Relaxed structures from a DFT study of interstitial Ru at the perfect screw dislocation in Si (Fd-3m)

They can include metastable forms and reference structures, such as a clean host or a free molecule. Learned potentials proposed many of the starting structures, and made any amorphous part.

The defect in the dipole's cell (RuSi576, charge -2), relaxed in r2SCAN:
577
Lattice="20.3435 -18.8596 1.9249 19.8426 18.8596 -1.9245 0 0 15.3992" pbc="T T T"
Si 28.904 9.805 -0.928
Si 13.282 8.98 -0.71
Si 26.669 9.061 -0.711
Si 13.282 6.621 -0.636
Si 15.498 9.8 -0.572
Si 15.484 12.164 -0.553
Si 24.413 13.011 -0.568
Si 17.77 5.882 -0.466
Si 24.457 5.921 -0.516
Si 19.977 9.044 -0.498
Si 22.2 9.846 -0.531
Si 22.188 12.206 -0.486
Si 17.707 12.956 -0.461
Si 19.99 6.687 -0.45
Si 17.8 3.526 -0.321
Si 17.664 15.313 -0.334
Si 19.884 16.112 -0.3
Si 15.742 0.362 -0.028
Si 38.96 0.371 0.029
Si 19.804 18.465 -0.047
Si 13.576 -0.454 0.051
Si 36.729 -0.421 0.075
Si 5.586 0.441 0.089
Si 24.676 -3.498 0.39
Si 13.509 -2.813 0.365
Si 5.485 2.786 0.364
Si 26.907 -2.698 0.532
Si 34.498 3.465 0.465
Si 7.718 3.511 0.608
Si 11.312 -6.022 0.733
Si 11.323 -3.703 0.652
Si 7.715 5.888 0.7
Si 29.155 -6.648 0.819
Si 32.398 2.4 0.87
Si 30.046 6.637 0.892
Si 30.031 9.003 0.943
Si 9.93 6.664 1.039
Si 9.933 9.032 0.952
Si 9.061 -6.693 1.059
Si 31.351 -5.809 1.129
Si 31.361 -3.39 1.223
Si 27.8 5.938 1.192
Si 12.162 9.804 1.159
Si 12.21 2.679 1.347
Si 27.811 3.597 1.257
Si 14.416 5.846 1.33
Si 25.554 9.85 1.251
Si 25.548 12.215 1.306
Si 14.346 13.043 1.309
Si 6.762 -2.665 1.385
Si 33.488 -2.332 1.418
Si 16.636 6.657 1.428
Si 23.337 6.705 1.414
Si 16.624 9.017 1.365
Si 23.326 9.063 1.376
Si 18.847 9.817 1.421
Si 4.541 -3.485 1.502
Si 25.603 2.785 1.545
Si 14.432 3.488 1.486
Si 21.115 5.905 1.482
Si 18.831 12.174 1.454
Si 21.052 12.974 1.457
Si 10.289 -0.549 1.607
Ru 32.766 0.043 1.551
Si 30.425 0.052 1.61
Si 18.929 2.736 1.635
Si 21.143 3.547 1.617
Si 21.016 15.329 1.59
Si 23.414 -0.379 1.918
Si 35.252 0.345 1.898
Si 2.163 0.414 1.909
Si 12.41 0.355 1.885
Si 18.999 0.385 1.904
Si 25.604 0.433 1.859
Si 16.791 -0.433 1.955
Si 6.675 -0.34 2.031
Si 19.131 -16.135 2.209
Si 21.347 -15.316 2.213
Si 21.299 -3.536 2.208
Si 16.84 -2.786 2.187
Si 21.342 -12.959 2.343
Si 19.099 -6.7 2.343
Si 21.318 -5.892 2.348
Si 14.626 -3.592 2.295
Si 23.515 -2.725 2.251
Si 35.637 2.672 2.312
Si 4.354 3.572 2.288
Si 16.879 -12.225 2.398
Si 23.562 -12.151 2.411
Si 16.882 -9.867 2.44
Si 23.572 -9.79 2.441
Si 19.101 -9.057 2.39
Si 14.636 -5.947 2.429
Si 14.66 -13.037 2.506
Si 25.808 -6.616 2.507
Si 10.157 -2.773 2.518
Si 12.419 -9.099 2.644
Si 25.792 -8.976 2.572
Si 12.421 -6.749 2.643
Si 28.085 -3.461 2.583
Si 28.046 -5.836 2.687
Si 8.817 2.868 2.654
Si 31.183 3.557 2.687
Si 31.151 5.891 2.791
Si 8.711 0.562 2.931
Si 28.904 9.819 2.922
Si 32.499 -6.692 3.045
Si 7.94 -5.869 3.048
Si 11.065 5.854 3.031
Si 13.283 9.006 3.123
Si 26.672 9.063 3.149
Si 7.948 -3.499 3.16
Si 30.256 -2.593 3.21
Si 28.946 2.876 3.161
Si 11.066 3.487 3.177
Si 13.29 6.643 3.208
Si 26.682 6.702 3.161
Si 15.473 12.201 3.248
Si 34.637 -3.416 3.281
Si 24.455 5.927 3.337
Si 19.974 9.039 3.343
Si 15.496 9.828 3.254
Si 22.197 9.84 3.312
Si 24.41 13 3.267
Si 28.886 0.553 3.358
Si 17.765 5.87 3.373
Si 19.985 6.681 3.393
Si 22.187 12.198 3.355
Si 17.705 12.967 3.374
Si 3.386 -2.717 3.479
Si 36.88 -2.726 3.515
Si 15.574 2.698 3.468
Si 17.791 3.514 3.519
Si 24.478 3.571 3.464
Si 17.673 15.325 3.49
Si 19.891 16.117 3.543
Si 22.264 2.767 3.563
Si 36.719 -0.366 3.678
Si 3.231 -0.376 3.814
Si 26.771 -0.368 3.79
Si 15.614 0.356 3.828
Si 22.321 0.415 3.818
Si 38.978 0.389 3.805
Si 19.793 18.469 3.786
Si 13.388 -0.46 3.932
Si 20.124 -0.4 3.851
Si 5.4 0.434 3.898
Si 32.461 0.423 3.891
Si 22.485 -16.095 4.108
Si 17.962 -3.568 4.127
Si 20.174 -2.752 4.101
Si 18 -15.356 4.167
Si 24.647 -3.494 4.244
Si 13.495 -2.804 4.213
Si 5.472 2.793 4.21
Si 18.002 -12.998 4.297
Si 24.688 -12.933 4.337
Si 20.22 -12.185 4.278
Si 20.224 -9.827 4.315
Si 15.763 -6.725 4.342
Si 22.445 -6.662 4.298
Si 17.981 -5.922 4.261
Si 34.485 3.486 4.288
Si 15.764 -9.08 4.38
Si 22.445 -9.021 4.352
Si 24.667 -5.855 4.389
Si 26.871 -2.695 4.371
Si 13.544 -12.232 4.476
Si 26.912 -12.148 4.503
Si 13.547 -9.883 4.527
Si 26.919 -9.791 4.511
Si 11.262 -3.528 4.465
Si 32.248 2.705 4.547
Si 7.658 3.683 4.492
Si 11.27 -5.903 4.567
Si 30.44 -0.507 4.624
Si 7.673 6.002 4.564
Si 29.148 -9.032 4.749
Si 29.163 -6.671 4.671
Si 30.019 6.689 4.763
Si 9.936 9.025 4.802
Si 30.02 9.04 4.81
Si 9.055 -6.675 4.914
Si 9.926 6.667 4.883
Si 31.408 -5.973 4.97
Si 31.425 -3.638 5.029
Si 12.171 9.768 5.027
Si 27.799 5.919 5.071
Si 25.539 9.869 5.094
Si 6.772 -2.698 5.203
Si 12.22 2.649 5.223
Si 27.809 3.554 5.161
Si 14.415 5.835 5.174
Si 16.627 9.012 5.191
Si 23.318 9.068 5.227
Si 25.532 12.225 5.157
Si 14.39 12.928 5.2
Si 4.548 -3.502 5.335
Si 33.609 -2.743 5.306
Si 14.441 3.472 5.337
Si 21.106 5.91 5.33
Si 16.636 6.651 5.265
Si 23.327 6.71 5.263
Si 18.85 9.816 5.263
Si 18.835 12.176 5.29
Si 21.06 12.976 5.299
Si 25.591 2.786 5.4
Si 21.033 15.334 5.43
Si 8.69 0.53 5.453
Si 18.919 2.742 5.482
Si 21.133 3.553 5.463
Si 6.569 -0.373 5.732
Si 33.645 -0.389 5.689
Si 18.985 0.389 5.725
Si 25.661 0.433 5.692
Si 16.792 -0.431 5.756
Si 23.447 -0.373 5.772
Si 2.17 0.413 5.789
Si 35.824 0.372 5.765
Si 12.306 0.324 5.877
Si 19.156 -16.124 6.036
Si 16.834 -2.782 6.027
Si 21.368 -15.319 6.057
Si 14.622 -3.591 6.14
Si 21.292 -3.531 6.062
Si 23.505 -2.719 6.109
Si 35.667 2.708 6.129
Si 4.356 3.567 6.143
Si 21.351 -12.963 6.188
Si 16.878 -12.215 6.246
Si 19.101 -9.053 6.241
Si 19.098 -6.696 6.196
Si 21.317 -5.888 6.2
Si 23.571 -12.16 6.26
Si 16.881 -9.858 6.291
Si 23.569 -9.803 6.289
Si 14.638 -5.945 6.27
Si 14.658 -13.021 6.362
Si 25.796 -9.022 6.416
Si 12.414 -6.726 6.448
Si 25.794 -6.66 6.351
Si 28.027 -3.519 6.405
Si 8.823 2.752 6.36
Si 12.413 -9.081 6.47
Si 28.022 -5.882 6.533
Si 10.166 -2.883 6.512
Si 31.12 3.524 6.533
Si 31.132 5.881 6.632
Si 10.269 -0.577 6.783
Si 28.893 9.832 6.784
Si 32.521 -6.744 6.937
Si 7.921 -5.865 6.907
Si 30.285 -2.944 6.937
Si 11.046 5.843 6.875
Si 7.916 -3.498 7.039
Si 30.426 -0.626 6.975
Si 11.033 3.476 7
Si 26.652 6.747 6.99
Si 13.291 8.958 6.979
Si 26.656 9.092 6.988
Si 28.91 2.776 7.093
Si 13.286 6.606 7.057
Si 15.516 9.756 7.11
Si 15.52 12.103 7.114
Si 24.409 13.012 7.127
Si 34.718 -3.575 7.219
Si 17.766 5.89 7.227
Si 24.443 5.932 7.185
Si 19.988 6.69 7.246
Si 19.972 9.048 7.197
Si 22.197 9.849 7.166
Si 22.183 12.209 7.211
Si 17.727 12.934 7.233
Si 3.409 -2.719 7.319
Si 15.589 2.71 7.328
Si 24.462 3.574 7.316
Si 36.93 -2.777 7.381
Si 22.248 2.771 7.411
Si 17.8 3.533 7.375
Si 17.707 15.291 7.359
Si 19.918 16.103 7.395
Si 32.471 0.339 7.619
Si 22.284 0.417 7.647
Si 19.86 18.454 7.648
Si 3.356 -0.375 7.667
Si 20.082 -0.399 7.69
Si 26.653 -0.384 7.714
Si 36.906 -0.428 7.654
Si 15.745 0.367 7.669
Si 39.084 0.387 7.696
Si 13.577 -0.45 7.75
Si 5.585 0.435 7.779
Si 22.487 -16.094 7.965
Si 18.035 -15.338 7.998
Si 17.949 -3.563 7.976
Si 20.16 -2.751 7.951
Si 28.745 0.564 8.019
Si 18.015 -12.986 8.14
Si 20.232 -12.181 8.122
Si 22.441 -6.667 8.147
Si 17.971 -5.92 8.111
Si 24.642 -3.512 8.087
Si 13.51 -2.809 8.065
Si 5.484 2.779 8.062
Si 34.531 3.472 8.121
Si 24.689 -12.937 8.196
Si 20.227 -9.826 8.162
Si 15.757 -9.08 8.231
Si 22.446 -9.024 8.199
Si 15.752 -6.723 8.194
Si 24.662 -5.87 8.233
Si 26.861 -2.71 8.219
Si 13.528 -12.223 8.324
Si 32.312 2.655 8.29
Si 7.717 3.501 8.308
Si 26.905 -12.139 8.401
Si 13.529 -9.861 8.375
Si 26.911 -9.79 8.389
Si 11.311 -6.016 8.435
Si 11.323 -3.697 8.353
Si 7.711 5.875 8.4
Si 29.155 -6.694 8.52
Si 29.148 -9.052 8.604
Si 30.02 6.686 8.612
Si 9.927 6.641 8.742
Si 9.929 9 8.658
Si 30.025 9.04 8.663
Si 9.056 -6.673 8.767
Si 31.397 -5.995 8.84
Si 31.415 -3.657 8.896
Si 27.767 6.014 8.896
Si 12.172 9.725 8.873
Si 12.209 2.68 9.048
Si 27.763 3.693 8.966
Si 14.415 5.848 9.036
Si 25.545 9.867 8.955
Si 25.541 12.227 9.01
Si 14.409 12.845 9.028
Si 6.76 -2.67 9.088
Si 16.637 6.655 9.133
Si 23.331 6.711 9.12
Si 16.625 9.013 9.076
Si 23.32 9.071 9.08
Si 18.849 9.812 9.125
Si 4.536 -3.484 9.2
Si 33.615 -2.824 9.161
Si 25.581 2.793 9.248
Si 14.432 3.489 9.188
Si 21.109 5.91 9.185
Si 18.833 12.168 9.165
Si 21.053 12.972 9.163
Si 10.287 -0.547 9.308
Si 18.924 2.743 9.338
Si 21.138 3.553 9.323
Si 21.017 15.326 9.306
Si 33.598 -0.467 9.454
Si 23.341 -0.38 9.624
Si 2.202 0.412 9.608
Si 12.409 0.356 9.585
Si 18.993 0.391 9.61
Si 25.508 0.429 9.558
Si 35.786 0.355 9.602
Si 16.788 -0.428 9.658
Si 6.664 -0.343 9.732
Si 19.161 -16.122 9.887
Si 21.37 -15.309 9.907
Si 21.285 -3.54 9.908
Si 16.839 -2.782 9.89
Si 21.349 -12.954 10.04
Si 19.094 -6.701 10.043
Si 21.312 -5.895 10.048
Si 14.626 -3.587 9.997
Si 23.496 -2.725 9.951
Si 35.672 2.696 9.984
Si 4.357 3.568 9.989
Si 16.886 -12.221 10.092
Si 23.567 -12.154 10.11
Si 16.88 -9.863 10.138
Si 23.567 -9.797 10.14
Si 19.101 -9.058 10.089
Si 14.638 -5.942 10.131
Si 14.662 -13.024 10.196
Si 25.791 -6.642 10.202
Si 28.032 -3.521 10.242
Si 10.156 -2.77 10.22
Si 12.42 -9.087 10.349
Si 25.786 -8.995 10.27
Si 12.422 -6.74 10.347
Si 31.185 3.476 10.343
Si 28.026 -5.884 10.378
Si 8.813 2.865 10.357
Si 28.76 0.592 10.452
Si 31.164 5.841 10.455
Si 8.703 0.56 10.634
Si 28.909 9.814 10.65
Si 11.062 5.847 10.739
Si 32.528 -6.798 10.777
Si 7.938 -5.867 10.761
Si 30.277 -2.884 10.761
Si 28.928 2.884 10.805
Si 7.947 -3.496 10.868
Si 11.063 3.481 10.881
Si 13.29 6.631 10.925
Si 26.669 6.738 10.872
Si 13.283 8.99 10.857
Si 26.665 9.088 10.857
Si 34.759 -3.685 11.032
Si 24.453 5.931 11.043
Si 15.503 9.796 10.99
Si 22.195 9.841 11.019
Si 15.486 12.157 11.022
Si 24.407 13.001 10.976
Si 17.762 5.875 11.083
Si 19.983 6.681 11.1
Si 19.972 9.039 11.052
Si 22.184 12.199 11.064
Si 17.709 12.949 11.098
Si 36.937 -2.795 11.227
Si 3.386 -2.72 11.188
Si 15.572 2.701 11.173
Si 17.789 3.518 11.226
Si 24.477 3.573 11.176
Si 17.668 15.304 11.244
Si 22.262 2.77 11.27
Si 19.884 16.111 11.266
Si 30.448 -0.639 11.426
Si 26.779 -0.338 11.435
Si 32.548 0.347 11.388
Si 3.228 -0.38 11.534
Si 36.909 -0.436 11.494
Si 15.614 0.358 11.533
Si 22.306 0.419 11.541
Si 39.104 0.377 11.537
Si 13.387 -0.458 11.635
Si 20.115 -0.399 11.563
Si 5.397 0.432 11.61
Si 19.796 18.459 11.561
Si 22.49 -16.098 11.809
Si 17.962 -3.569 11.83
Si 20.174 -2.752 11.806
Si 18.041 -15.349 11.852
Si 24.654 -3.489 11.93
Si 13.495 -2.803 11.915
Si 5.469 2.792 11.916
Si 18.012 -12.992 11.994
Si 24.687 -12.938 12.039
Si 20.231 -12.183 11.977
Si 20.226 -9.825 12.015
Si 15.762 -6.728 12.043
Si 22.445 -6.66 11.997
Si 17.98 -5.925 11.963
Si 26.877 -2.674 12.039
Si 34.536 3.46 11.98
Si 15.764 -9.086 12.081
Si 22.447 -9.02 12.051
Si 24.668 -5.853 12.085
Si 13.549 -12.246 12.171
Si 26.91 -12.159 12.204
Si 13.546 -9.892 12.226
Si 26.91 -9.806 12.212
Si 11.262 -3.525 12.167
Si 32.333 2.62 12.161
Si 7.656 3.683 12.196
Si 11.27 -5.9 12.271
Si 7.671 6.002 12.268
Si 29.139 -9.057 12.45
Si 29.144 -6.703 12.368
Si 30.068 6.59 12.482
Si 9.931 9.029 12.511
Si 30.044 8.973 12.514
Si 9.059 -6.677 12.629
Si 9.924 6.67 12.588
Si 31.399 -6.05 12.668
Si 31.402 -3.737 12.694
Si 27.814 5.916 12.745
Si 12.158 9.792 12.747
Si 27.838 3.564 12.82
Si 25.54 9.867 12.809
Si 33.636 -2.975 12.935
Si 6.769 -2.695 12.91
Si 12.219 2.649 12.927
Si 14.415 5.833 12.889
Si 16.626 9.01 12.927
Si 23.319 9.066 12.931
Si 25.534 12.223 12.865
Si 14.354 12.976 12.935
Si 4.546 -3.501 13.045
Si 14.44 3.47 13.045
Si 21.108 5.907 13.035
Si 16.635 6.649 12.984
Si 23.329 6.708 12.97
Si 18.849 9.814 12.975
Si 18.835 12.172 13.013
Si 21.058 12.977 13.011
Si 33.753 -0.662 13.057
Si 25.621 2.784 13.099
Si 21.026 15.334 13.149
Si 8.688 0.53 13.158
Si 18.92 2.739 13.186
Si 21.134 3.551 13.17
Si 6.567 -0.372 13.442
Si 18.985 0.386 13.438
Si 25.719 0.435 13.395
Si 16.792 -0.434 13.461
Si 23.488 -0.368 13.469
Si 35.819 0.324 13.468
Si 2.17 0.409 13.523
Si 12.305 0.324 13.58
Si 19.157 -16.133 13.747
Si 16.834 -2.785 13.73
Si 21.369 -15.321 13.76
Si 14.622 -3.596 13.841
Si 21.309 -3.529 13.762
Si 23.529 -2.714 13.809
Si 30.269 -0.641 13.759
Si 4.351 3.57 13.847
Si 21.352 -12.964 13.892
Si 16.884 -12.224 13.945
Si 19.103 -9.055 13.942
Si 19.102 -6.697 13.897
Si 21.322 -5.887 13.901
Si 35.637 2.669 13.861
Si 23.571 -12.16 13.962
Si 16.882 -9.864 13.991
Si 23.567 -9.804 13.99
Si 25.79 -6.661 14.047
Si 14.637 -5.951 13.972
Si 14.665 -13.036 14.056
Si 25.793 -9.022 14.115
Si 12.413 -6.735 14.147
Si 28.01 -3.518 14.074
Si 8.823 2.754 14.062
Si 12.416 -9.093 14.17
Si 28.012 -5.88 14.224
Si 10.166 -2.883 14.213
Si 31.201 5.719 14.347
Si 31.286 3.288 14.355
Si 30.249 -2.866 14.514
Si 10.269 -0.577 14.485
Si 7.921 -5.864 14.611
Si 11.046 5.849 14.578
Si 32.492 -6.709 14.678
Si 7.917 -3.498 14.742
Si 28.979 2.797 14.711
Si 11.033 3.481 14.702
Si 26.678 6.708 14.694
Si 32.331 -0.206 14.777
Si 34.62 -3.515 15.019
Si 3.404 -2.718 15.029
Si 15.591 2.704 15.03
Si 24.48 3.564 15.013
Si 36.86 -2.758 15.099
Si 22.263 2.764 15.109
Si 28.931 0.516 15.205
Si 22.32 0.41 15.35
Si 3.357 -0.375 15.389
Si 20.106 -0.402 15.392
Si 26.781 -0.368 15.418
Si 20.17 -2.754 15.649
Si 22.479 -16.095 15.676
Si 18.011 -15.366 15.71
Si 17.956 -3.566 15.675
Si 18.003 -13.005 15.846
Si 20.223 -12.191 15.824
Si 22.45 -6.662 15.848
Si 17.973 -5.923 15.811
Si 24.69 -12.932 15.899
Si 20.225 -9.831 15.864
Si 15.757 -9.089 15.932
Si 22.447 -9.022 15.9
Si 15.753 -6.731 15.893
Si 24.674 -5.859 15.934
Si 13.539 -12.246 16.026
Si 26.906 -12.126 16.103
Si 13.53 -9.879 16.071
Si 26.915 -9.774 16.091
Si 29.149 -9.016 16.303
